First-principles data

SG4 run on rhombohedral TlKI₂ [R3m, no. 160] finished: effective mass of electrons = 0.36 m0
LDA run on monoclinic Ga₂IBr [C2/m, no. 12] (remark: doubtful: the gap is so narrow that the bands may be inverted) finished: effective mass of electrons = 0.09 m0